Computed values

M'-O$_{4}$TaY, $\mathrm{Co_{Y}}$ | the study of a defect (r2SCAN, against HSE06's band edges) | defect formation enthalpy at mid-gap E$_{F}$ under the growth conditions most favourable to the defect 1.11 eV
S$_{3}$Sc$_{2}$ (Fddd), $\mathrm{Mg_{Sc}}$ | the study of a defect (r2SCAN, against HSE06's band edges, with one trapped carrier's self-interaction removed) | defect formation enthalpy at mid-gap E$_{F}$ under the growth conditions most favourable to the defect 0.62 eV
AgCu$_{3}$In$_{4}$Te$_{8}$ (P1), $\mathrm{Br_{i}}$ | the study of a defect (r2SCAN+rVV10, against HSE06's band edges) | defect formation enthalpy at mid-gap E$_{F}$ under the growth conditions most favourable to the defect 2.40 eV | midgap interstitial formation energy E$_{form}$ relative to the elemental phase 1.32 eV
As$_{3}$SbSi$_{2}$Zn$_{2}$ (C2), $\mathrm{In_{Si}}$ | the study of a defect (r2SCAN, against HSE06's band edges) | defect formation enthalpy at mid-gap E$_{F}$ under the growth conditions most favourable to the defect 0.25 eV | defect formation energy E$_{f}$ (most stable site, E$_{F}$ at mid-gap, growth conditions favoring the defect) 0.25 eV
Se$_{2}$TeZn$_{3}$ (Cc), $\mathrm{As_{Se}}$ | the study of a defect (r2SCAN+rVV10, against HSE06's band edges, with one trapped carrier's self-interaction removed) | defect formation enthalpy at mid-gap E$_{F}$ under the growth conditions most favourable to the defect 0.11 eV
LaNb$_{7}$O$_{12}$ (P2$_{1}$/c), $\mathrm{Cu_{i}}$ | the study of a defect (r2SCAN, against HSE06's band edges) | defect formation enthalpy at mid-gap E$_{F}$ under the growth conditions most favourable to the defect 2.33 eV | midgap interstitial formation energy E$_{form}$ relative to the elemental phase 2.33 eV
Li2O (Pnma), N on O's site | the study of a defect (r2SCAN, against HSE06's band edges) | defect formation enthalpy at mid-gap E$_{F}$ under the growth conditions most favourable to the defect 0.34 eV
AlCuHg$_{2}$S$_{4}$ (I$\bar{4}$), $\mathrm{Ni_{i}}$ | the study of a defect (r2SCAN, against HSE06's band edges) | defect formation enthalpy at mid-gap E$_{F}$ under the growth conditions most favourable to the defect 1.28 eV | midgap interstitial formation energy E$_{form}$ relative to the elemental phase 0.79 eV
O$_{6}$TiZr$_{2}$ (P4$_{2}$/mnm), $\mathrm{Rh_{Ti}}$ | the study of a defect (r2SCAN, against HSE06's band edges) | defect formation enthalpy at mid-gap E$_{F}$ under the growth conditions most favourable to the defect 0.49 eV
SSiTe (P2$_{1}$/c), $\mathrm{N_{i}}$ | the study of a defect (r2SCAN+rVV10, against HSE06's band edges) | defect formation enthalpy at mid-gap E$_{F}$ under the growth conditions most favourable to the defect 2.77 eV | midgap interstitial formation energy E$_{form}$ relative to the elemental phase 0.60 eV
O$_{16}$Sn$_{7}$Ti (Immm), $\mathrm{F_{i}}$ | the study of a defect (r2SCAN, against HSE06's band edges) | defect formation enthalpy at mid-gap E$_{F}$ under the growth conditions most favourable to the defect 2.79 eV | midgap interstitial formation energy E$_{form}$ relative to the elemental phase 0.10 eV
AsSb$_{3}$Te$_{6}$ (P2$_{1}$/m), $\mathrm{F_{i}}$ | the study of a defect (r2SCAN+rVV10, against HSE06's band edges) | defect formation enthalpy at mid-gap E$_{F}$ under the growth conditions most favourable to the defect 0.75 eV | midgap interstitial formation energy E$_{form}$ relative to the elemental phase -2.49 eV
Bi$_{3}$O$_{2}$Se$_{3}$ (I4/mmm), $\mathrm{H_{i}}$ | the study of a defect (r2SCAN+rVV10, against HSE06's band edges) | defect formation enthalpy at mid-gap E$_{F}$ under the growth conditions most favourable to the defect 0.84 eV
GeS$_{6}$Si$_{2}$ (C2/c), $\mathrm{V_{S}}$ | the study of a defect (r2SCAN, against HSE06's band edges) | defect formation enthalpy at mid-gap E$_{F}$ under the growth conditions most favourable to the defect 1.32 eV
In$_{2}$O$_{7}$Si$_{2}$ (C2/m), $\mathrm{Mg_{i}}$ | the study of a defect (r2SCAN, against HSE06's band edges, with one trapped carrier's self-interaction removed) | defect formation enthalpy at mid-gap E$_{F}$ under the growth conditions most favourable to the defect 0.46 eV | midgap interstitial formation energy E$_{form}$ relative to the elemental phase -2.63 eV
3C-CSi, $\mathrm{Ni_{Si}}$ | the study of a defect (r2SCAN, against HSE06's band edges) | defect formation enthalpy at mid-gap E$_{F}$ under the growth conditions most favourable to the defect 4.30 eV